Computed values

When the gas-phase reaction AlMe2(GeH3) → AlMe2 + GeH3 is calculated with a collision-limit estimate on CCSD(T)//PBE0-D3(BJ) (remark: not checked against measurements), the upper limit of log10 k∞ (k∞ in s⁻¹) at 200 °C is -15.1, the upper limit of log10 k∞ (k∞ in s⁻¹) at 300 °C is -9.5 and the upper limit of log10 k∞ (k∞ in s⁻¹) at 400 °C is -5.5.

We ran a collision-limit estimate on ωB97M(2)//PBE0-D3(BJ) on the gas-phase reaction MgCp(OSiMe3) → MgCp + OSiMe3 (remark: not checked against measurements) and found that its upper limit of log10 k∞ (k∞ in s⁻¹) at 200 °C is -34.5, its upper limit of log10 k∞ (k∞ in s⁻¹) at 300 °C is -25.2 and its upper limit of log10 k∞ (k∞ in s⁻¹) at 400 °C is -18.7.

We ran a collision-limit estimate on ωB97M-V//PBE0-D3(BJ) on the gas-phase reaction Co(OAc)3 → Co(OAc)2 + OAc (remark: not checked against measurements) and found that its upper limit of log10 k∞ (k∞ in s⁻¹) at 300 °C is 1.6.

We ran a collision-limit estimate on r²SCAN-D4//PBE0-D3(BJ) on the gas-phase reaction [GaMe2(OAc)]2 → 2 GaMe2(OAc) (remark: not checked against measurements) and found that its upper limit of log10 k∞ (k∞ in s⁻¹) at 200 °C is 10.5, its upper limit of log10 k∞ (k∞ in s⁻¹) at 300 °C is 11.9 and its upper limit of log10 k∞ (k∞ in s⁻¹) at 400 °C is 12.9.

When the gas-phase reaction TiMe(OMe)3 → Ti(OMe)3 + Me is calculated with a collision-limit estimate on ωB97M(2)//PBE0-D3(BJ) (remark: not checked against measurements), the upper limit of log10 k∞ (k∞ in s⁻¹) at 200 °C is -7.7, the upper limit of log10 k∞ (k∞ in s⁻¹) at 300 °C is -3.1 and the upper limit of log10 k∞ (k∞ in s⁻¹) at 400 °C is 0.2.

When the gas-phase reaction Pd(C5Me5)2 → Pd(C5Me5) + C5Me5 is calculated with a collision-limit estimate on PBE0-D3(BJ) (remark: not checked against measurements; a ground state's spin is unsure), the upper limit of log10 k∞ (k∞ in s⁻¹) at 200 °C is -6.5, the upper limit of log10 k∞ (k∞ in s⁻¹) at 300 °C is -1.7 and the upper limit of log10 k∞ (k∞ in s⁻¹) at 400 °C is 1.7.

We ran a collision-limit estimate on ωB97M-V//PBE0-D3(BJ) on the gas-phase reaction [In(CF3)3]2 → 2 In(CF3)3 (remark: not checked against measurements) and found that its upper limit of log10 k∞ (k∞ in s⁻¹) at 200 °C is 10.6 and its upper limit of log10 k∞ (k∞ in s⁻¹) at 300 °C is 12.3.

When the gas-phase reaction In(NMe2)2(OH) → In(NMe2)(OH) + NMe2 is calculated with a collision-limit estimate on ωB97M-V//PBE0-D3(BJ) (remark: not checked against measurements), the upper limit of log10 k∞ (k∞ in s⁻¹) at 300 °C is -1.0 and the upper limit of log10 k∞ (k∞ in s⁻¹) at 400 °C is 2.1.

When the gas-phase reaction GaBr3(py) → GaBr3 + pyridine (py: pyridine) is calculated with a collision-limit estimate on ωB97M(2)//PBE0-D3(BJ) (remark: not checked against measurements), the upper limit of log10 k∞ (k∞ in s⁻¹) at 200 °C is 2.9, the upper limit of log10 k∞ (k∞ in s⁻¹) at 300 °C is 5.6 and the upper limit of log10 k∞ (k∞ in s⁻¹) at 400 °C is 7.5.

We ran a collision-limit estimate on r²SCAN-D4//PBE0-D3(BJ) on the gas-phase reaction Nb(CF3)Cl4 → NbCl4 + CF3 (remark: not checked against measurements) and found that its upper limit of log10 k∞ (k∞ in s⁻¹) at 200 °C is 3.4.

We ran a collision-limit estimate on r²SCAN-D4//PBE0-D3(BJ) on the gas-phase reaction Pt(CO)3(PH3) → Pt(CO)2(PH3) + CO (remark: not checked against measurements) and found that its upper limit of log10 k∞ (k∞ in s⁻¹) at 200 °C is 9.2, its upper limit of log10 k∞ (k∞ in s⁻¹) at 300 °C is 10.8 and its upper limit of log10 k∞ (k∞ in s⁻¹) at 400 °C is 11.9.

We ran a collision-limit estimate on ωB97M(2)//PBE0-D3(BJ) on the gas-phase reaction IrCp(CO)(NCMe) → IrCp(CO) + MeCN (NCMe: acetonitrile) (remark: not checked against measurements; a ground state's spin is unsure) and found that its upper limit of log10 k∞ (k∞ in s⁻¹) at 200 °C is -0.6 and its upper limit of log10 k∞ (k∞ in s⁻¹) at 300 °C is 2.7.

When the gas-phase reaction Ti(CF3)(OMe)3 → Ti(OMe)3 + CF3 is calculated with a collision-limit estimate on ωB97M-V//PBE0-D3(BJ) (remark: not checked against measurements), the upper limit of log10 k∞ (k∞ in s⁻¹) at 200 °C is -7.8, the upper limit of log10 k∞ (k∞ in s⁻¹) at 300 °C is -2.9 and the upper limit of log10 k∞ (k∞ in s⁻¹) at 400 °C is 0.5.

We ran a collision-limit estimate on ωB97M(2)//PBE0-D3(BJ) on the gas-phase reaction Cr(CO)5(NMe3) → Cr(CO)5 + NMe3 (remark: not checked against measurements) and found that its upper limit of log10 k∞ (k∞ in s⁻¹) at 200 °C is 2.0, its upper limit of log10 k∞ (k∞ in s⁻¹) at 300 °C is 4.8 and its upper limit of log10 k∞ (k∞ in s⁻¹) at 400 °C is 6.8.

When the gas-phase reaction MoCl4(NCMe)2 → MoCl3(NCMe)2 + Cl (NCMe: acetonitrile) is calculated with a collision-limit estimate on PBE0-D3(BJ) (remark: not checked against measurements; a ground state's spin is unsure), the upper limit of log10 k∞ (k∞ in s⁻¹) at 200 °C is -13.4, the upper limit of log10 k∞ (k∞ in s⁻¹) at 300 °C is -8.0 and the upper limit of log10 k∞ (k∞ in s⁻¹) at 400 °C is -4.3.

We ran a collision-limit estimate on r²SCAN-D4//PBE0-D3(BJ) on the gas-phase reaction InMe2(SiCl3) → InMe2 + SiCl3 (remark: not checked against measurements) and found that its upper limit of log10 k∞ (k∞ in s⁻¹) at 200 °C is -8.4, its upper limit of log10 k∞ (k∞ in s⁻¹) at 300 °C is -3.6 and its upper limit of log10 k∞ (k∞ in s⁻¹) at 400 °C is -0.2.

When the gas-phase reaction AlMe2(SiCl3) → AlMe2 + SiCl3 is calculated with a collision-limit estimate on CCSD(T)//PBE0-D3(BJ) (remark: not checked against measurements), the upper limit of log10 k∞ (k∞ in s⁻¹) at 200 °C is -15.9, the upper limit of log10 k∞ (k∞ in s⁻¹) at 300 °C is -9.8 and the upper limit of log10 k∞ (k∞ in s⁻¹) at 400 °C is -5.6.

We ran a collision-limit estimate on CCSD(T)//PBE0-D3(BJ) on the gas-phase reaction Ta(SiH3)F4 → Ta(SiH3)F3 + F (remark: not checked against measurements) and found that its upper limit of log10 k∞ (k∞ in s⁻¹) at 200 °C is -46.9, its upper limit of log10 k∞ (k∞ in s⁻¹) at 300 °C is -35.6 and its upper limit of log10 k∞ (k∞ in s⁻¹) at 400 °C is -27.7.

We ran a collision-limit estimate on r²SCAN-D4//PBE0-D3(BJ) on the gas-phase reaction TaCl5(AsH3) → TaCl5 + AsH3 (remark: not checked against measurements) and found that its upper limit of log10 k∞ (k∞ in s⁻¹) at 200 °C is 13.0.

When the gas-phase reaction Hf(hmds)(OMe)3 → Hf(OMe)3 + hmds (hmds: bis(trimethylsilyl)amido) is calculated with a collision-limit estimate on CCSD(T)//PBE0-D3(BJ) (remark: not checked against measurements), the upper limit of log10 k∞ (k∞ in s⁻¹) at 200 °C is -31.5, the upper limit of log10 k∞ (k∞ in s⁻¹) at 300 °C is -22.3 and the upper limit of log10 k∞ (k∞ in s⁻¹) at 400 °C is -15.8.

We ran a collision-limit estimate on r²SCAN-D4//PBE0-D3(BJ) on the gas-phase reaction Mo(PF3)3 → Mo(PF3)2 + PF3 (remark: not checked against measurements; a ground state's spin is unsure) and found that its upper limit of log10 k∞ (k∞ in s⁻¹) at 400 °C is -0.2.

We ran a collision-limit estimate on CCSD(T)//PBE0-D3(BJ) on the gas-phase reaction Mo(CO)5(NMe3) → Mo(CO)4(NMe3) + CO (remark: not checked against measurements) and found that its upper limit of log10 k∞ (k∞ in s⁻¹) at 200 °C is 2.6.

We ran a collision-limit estimate on PBE0-D3(BJ) on the gas-phase reaction Al(OAc)3 → Al(OAc)2 + OAc (remark: not checked against measurements) and found that its upper limit of log10 k∞ (k∞ in s⁻¹) at 200 °C is -40.2, its upper limit of log10 k∞ (k∞ in s⁻¹) at 300 °C is -29.5 and its upper limit of log10 k∞ (k∞ in s⁻¹) at 400 °C is -22.1.

When the gas-phase reaction [Hf(SiH3)4]2 → 2 Hf(SiH3)4 is calculated with a collision-limit estimate on ωB97M(2)//PBE0-D3(BJ) (remark: not checked against measurements), the upper limit of log10 k∞ (k∞ in s⁻¹) at 200 °C is -31.8, the upper limit of log10 k∞ (k∞ in s⁻¹) at 300 °C is -21.9 and the upper limit of log10 k∞ (k∞ in s⁻¹) at 400 °C is -15.1.